DFT results

Task: estimate the PBE0 result for GeI3 [No. 148].
Answer: theoretical electronic band gap 3.58 eV

Q: What does HSE06 give for Mn3Sn2 [No. 62] (+3.6% [100]/[010] shear strain)?
A: The theoretical electronic band gap is 0.00 eV.